bare Ru(0001), bis(cyclopentadienyl)ruthenium adsorbed on a full inhibitor layer of 3-hexyne (bound by hexyne → C6H9* + ½ H2; 3.2 per nm²), less one molecule per cell,, 1.57 nm² cell; transition-state theory on rev-vdW-DF2//r²SCAN+rVV10 (remark: not checked against measurements; with estimated vibrations); molecular desorption activation energy from the local Arrhenius slope at 250 °C: 0.34 eV; decadic logarithm of the molecular desorption rate constant in s⁻¹ at 150 °C: 12.2; decadic logarithm of the molecular desorption rate constant in s⁻¹ at 250 °C: 13.0
amorphous SiO₂ film surface with an areal OH density of 4.1/nm², tricarbonyl(trimethylenemethane)ruthenium adsorbed on a full inhibitor layer of butylphosphonic acid (bound by BuPO3H2 + OH* → PC4H10O3* + H2O; 3.4 per nm²), less one molecule per cell,, 1.45 nm² surface unit cell; transition-state theory on optB88-vdW//r²SCAN+rVV10 (remark: not checked against measurements; one patch of a glass that a learned potential made; the slab has a lower form; with estimated vibrations); molecular desorption activation energy from the local Arrhenius slope at 250 °C: 0.83 eV; decadic logarithm of the molecular desorption rate constant in s⁻¹ at 150 °C: 7.6; decadic logarithm of the molecular desorption rate constant in s⁻¹ at 250 °C: 9.5; decadic logarithm of the molecular desorption rate constant in s⁻¹ at 350 °C: 10.8
amorphous HfO₂ film surface with an areal OH density of 6.7/nm², HfCl4 adsorbed on a full inhibitor layer of pyrrole (bound by pyrrole + OH* → C4H4N* + H2O; 3.3 per nm²), less one molecule per cell,, 1.19 nm² surface unit cell; transition-state theory on optB88-vdW//r²SCAN+rVV10 (remark: not checked against measurements; one patch of a glass that a learned potential made; with estimated vibrations); molecular desorption activation energy from the local Arrhenius slope at 250 °C: 2.13 eV; decadic logarithm of the molecular desorption rate constant in s⁻¹ at 150 °C: -8.0; decadic logarithm of the molecular desorption rate constant in s⁻¹ at 250 °C: -3.2; decadic logarithm of the molecular desorption rate constant in s⁻¹ at 350 °C: 0.1
amorphous Al₂O₃ film surface with an areal OH density of 7.2/nm², WF6 adsorbed on a full inhibitor layer of bis(dimethylamino)dimethylsilane (bound by SiMe2(NMe2)2 + H* → SiC4H12N* + C2H7N; 1.8 per nm²), less one molecule per cell,, 1.11 nm² surface unit cell; transition-state theory on rev-vdW-DF2//r²SCAN+rVV10 (remark: not checked against measurements; one patch of a glass that a learned potential made; the slab has a lower form; with estimated vibrations); molecular desorption activation energy from the local Arrhenius slope at 400 °C: 0.71 eV; decadic logarithm of the molecular desorption rate constant in s⁻¹ at 250 °C: 10.8; decadic logarithm of the molecular desorption rate constant in s⁻¹ at 400 °C: 12.3
amorphous Ta₂O₅ film surface with an areal OH density of 4.7/nm², MoO2Cl2 adsorbed on a full inhibitor layer of bis(dimethylamino)dimethylsilane (bound by SiMe2(NMe2)2 + H* → SiC4H12N* + C2H7N; 3.1 per nm²), 1.27 nm² surface unit cell; transition-state theory on HSE06-D3(BJ)//r²SCAN+rVV10 (remark: not checked against measurements; one patch of a glass that a learned potential made; the slab has a lower form; with estimated vibrations); molecular desorption activation energy from the local Arrhenius slope at 400 °C: 0.89 eV; decadic logarithm of the molecular desorption rate constant in s⁻¹ at 250 °C: 9.4; decadic logarithm of the molecular desorption rate constant in s⁻¹ at 400 °C: 11.4; decadic logarithm of the molecular desorption rate constant in s⁻¹ at 550 °C: 12.6
amorphous TiO₂ film surface with an areal OH density of 4.1/nm², bis(2,4-dimethylpentadienyl)ruthenium adsorbed, 1.46 nm² surface unit cell; transition-state theory on HSE06-D3(BJ)//r²SCAN+rVV10 (remark: not checked against measurements; one patch of a glass that a learned potential made); molecular desorption activation energy from the local Arrhenius slope at 250 °C: 1.40 eV; decadic logarithm of the molecular desorption rate constant in s⁻¹ at 150 °C: 1.0; decadic logarithm of the molecular desorption rate constant in s⁻¹ at 250 °C: 4.2; decadic logarithm of the molecular desorption rate constant in s⁻¹ at 350 °C: 6.4; decadic logarithm of the molecular desorption rate constant in s⁻¹ at 450 °C: 7.9
amorphous Si3N4 with 4.3 NH2 and 4.3 NH per nm², MoCl5 adsorbed on a full inhibitor layer of 1,2-ethanedithiol (bound by ethanedithiol + NH2* → C2H5S2* + NH3; 3.4 per nm²), less one molecule per cell,, 1.16 nm² cell; transition-state theory on rev-vdW-DF2//r²SCAN+rVV10 (remark: not checked against measurements; one patch of a glass that a learned potential made; the reference layer relaxed to a lower form; the slab has a lower form; with estimated vibrations); molecular desorption activation energy from the local Arrhenius slope at 400 °C: 1.15 eV; decadic logarithm of the molecular desorption rate constant in s⁻¹ at 250 °C: 6.5; decadic logarithm of the molecular desorption rate constant in s⁻¹ at 400 °C: 9.0; decadic logarithm of the molecular desorption rate constant in s⁻¹ at 550 °C: 10.6
Cu₂O(100) with bridging OH at an areal density of 5.6/nm², standing in for copper's native oxide, (cyclopentadienyl)tris(dimethylamido)hafnium adsorbed, 1.43 nm² surface unit cell; transition-state theory on r²SCAN+rVV10 (remark: not checked against measurements); molecular desorption activation energy from the local Arrhenius slope at 250 °C: 1.14 eV; log10(A_des / s⁻¹) for molecular desorption at 250 °C: 19.6; decadic logarithm of the molecular desorption rate constant in s⁻¹ at 150 °C: 6.0; decadic logarithm of the molecular desorption rate constant in s⁻¹ at 250 °C: 8.6; decadic logarithm of the molecular desorption rate constant in s⁻¹ at 350 °C: 10.3; decadic logarithm of the molecular desorption rate constant in s⁻¹ at 450 °C: 11.6
TiN(111) terminated by a full O overlayer where the next N plane would sit, with one H per three O, tetrakis(dimethylamido)zirconium adsorbed, 0.93 nm² surface unit cell; transition-state theory on optB88-vdW//r²SCAN+rVV10 (remark: not checked against measurements; a lower, reacted state exists); molecular desorption activation energy from the local Arrhenius slope at 250 °C: 0.68 eV; decadic logarithm of the molecular desorption rate constant in s⁻¹ at 150 °C: 10.2; decadic logarithm of the molecular desorption rate constant in s⁻¹ at 250 °C: 11.8; decadic logarithm of the molecular desorption rate constant in s⁻¹ at 350 °C: 12.8
clean tungsten (110) surface, Mo(CO)6 adsorbed on a full inhibitor layer of octylphosphonic acid (bound by OctPO3H2 → PC8H18O3* + ½ H2; 5.4 per nm²), less one molecule per cell,, 1.48 nm² surface unit cell; transition-state theory on optB88-vdW//r²SCAN+rVV10 (remark: not checked against measurements; the reference layer relaxed to a lower form; with estimated vibrations); molecular desorption activation energy from the local Arrhenius slope at 250 °C: 0.60 eV; decadic logarithm of the molecular desorption rate constant in s⁻¹ at 150 °C: 9.3; decadic logarithm of the molecular desorption rate constant in s⁻¹ at 250 °C: 10.7; decadic logarithm of the molecular desorption rate constant in s⁻¹ at 350 °C: 11.6
bare Mo(110), trimethoxy(phenyl)silane adsorbed, 1.12 nm² cell; transition-state theory on rev-vdW-DF2//r²SCAN+rVV10 (remark: this method missed its lab check on desorption; crowded by its periodic images); molecular desorption activation energy from the local Arrhenius slope at 250 °C: 4.02 eV; decadic logarithm of the molecular desorption rate constant in s⁻¹ at 150 °C: -26.8; decadic logarithm of the molecular desorption rate constant in s⁻¹ at 250 °C: -17.6; decadic logarithm of the molecular desorption rate constant in s⁻¹ at 350 °C: -11.4; decadic logarithm of the molecular desorption rate constant in s⁻¹ at 450 °C: -7.0
hydroxylated m-ZrO₂(1̄11) with 4.5 × 10¹⁴ bridging OH/cm², HfCl4 adsorbed, 1.33 nm² surface unit cell; transition-state theory on rev-vdW-DF2//r²SCAN+rVV10 (remark: not checked against measurements; includes a rearrangement of the surface); molecular desorption activation energy from the local Arrhenius slope at 250 °C: 2.84 eV; decadic logarithm of the molecular desorption rate constant in s⁻¹ at 150 °C: -16.5; decadic logarithm of the molecular desorption rate constant in s⁻¹ at 250 °C: -10.0; decadic logarithm of the molecular desorption rate constant in s⁻¹ at 350 °C: -5.6; decadic logarithm of the molecular desorption rate constant in s⁻¹ at 450 °C: -2.5
clean copper (111) surface, pyrrole adsorbed, 0.88 nm² surface unit cell; transition-state theory on r²SCAN+rVV10; molecular desorption activation energy from the local Arrhenius slope at 250 °C: 0.80 eV; log10(A_des / s⁻¹) for molecular desorption at 250 °C: 15.9; decadic logarithm of the molecular desorption rate constant in s⁻¹ at 150 °C: 6.4; decadic logarithm of the molecular desorption rate constant in s⁻¹ at 250 °C: 8.3; decadic logarithm of the molecular desorption rate constant in s⁻¹ at 350 °C: 9.5; decadic logarithm of the molecular desorption rate constant in s⁻¹ at 450 °C: 10.3
a-WO₃ surface (4.1 OH nm⁻²) representing the native oxide of tungsten, bis(ethylcyclopentadienyl)ruthenium adsorbed on a full inhibitor layer of bis(dimethylamino)dimethylsilane (bound by SiMe2(NMe2)2 + 2 H* → SiC4H13N* + C2H7N; 2.0 per nm²), less one molecule per cell,, 1.46 nm² surface unit cell; transition-state theory on optB88-vdW//r²SCAN+rVV10 (remark: not checked against measurements; one patch of a glass that a learned potential made; with estimated vibrations); molecular desorption activation energy from the local Arrhenius slope at 250 °C: 1.28 eV; decadic logarithm of the molecular desorption rate constant in s⁻¹ at 150 °C: 2.9; decadic logarithm of the molecular desorption rate constant in s⁻¹ at 250 °C: 5.9; decadic logarithm of the molecular desorption rate constant in s⁻¹ at 350 °C: 7.8
amorphous MoO₃ with 4.1 × 10¹⁴ OH/cm² (model of Mo native oxide), tetrakis(dimethylamido)hafnium adsorbed on a full inhibitor layer of acetic acid (bound by AcOH + OH* → C2H3O2* + H2O; 4.1 per nm²), less one molecule per cell,, 1.46 nm² surface unit cell; transition-state theory on rev-vdW-DF2//r²SCAN+rVV10 (remark: not checked against measurements; a structure isn't fully relaxed; its electronic state is in doubt; one patch of a glass that a learned potential made; the reference layer relaxed to a lower form; with estimated vibrations); molecular desorption activation energy from the local Arrhenius slope at 250 °C: 1.20 eV; decadic logarithm of the molecular desorption rate constant in s⁻¹ at 150 °C: 6.1; decadic logarithm of the molecular desorption rate constant in s⁻¹ at 250 °C: 8.9; decadic logarithm of the molecular desorption rate constant in s⁻¹ at 350 °C: 10.7
H-passivated Si(100)-2×1 with each dimer atom bonded to one H, MoCl5 adsorbed on a full inhibitor layer of butylphosphonic acid (bound by BuPO3H2 + H* → PC4H10O3* + H2; 5.1 per nm²), less one molecule per cell,, 1.18 nm² surface unit cell; transition-state theory on r²SCAN+rVV10 (remark: not checked against measurements; with estimated vibrations); molecular desorption activation energy from the local Arrhenius slope at 400 °C: 0.53 eV; log10(A_des / s⁻¹) for molecular desorption at 400 °C: 16.5; decadic logarithm of the molecular desorption rate constant in s⁻¹ at 250 °C: 11.4; decadic logarithm of the molecular desorption rate constant in s⁻¹ at 400 °C: 12.5
AlN(0001), with NH2 on three in four of the top Al atoms and NH3 on the rest, MoOCl4 adsorbed, 1.00 nm² cell; transition-state theory on rev-vdW-DF2//r²SCAN+rVV10 (remark: not checked against measurements; an electron probably moves on adsorption; the adsorbed molecule is an ion; the polar slab has an unscreened field); molecular desorption activation energy from the local Arrhenius slope at 250 °C: 0.64 eV; decadic logarithm of the molecular desorption rate constant in s⁻¹ at 150 °C: 9.0; decadic logarithm of the molecular desorption rate constant in s⁻¹ at 250 °C: 10.5; decadic logarithm of the molecular desorption rate constant in s⁻¹ at 350 °C: 11.4; decadic logarithm of the molecular desorption rate constant in s⁻¹ at 450 °C: 12.1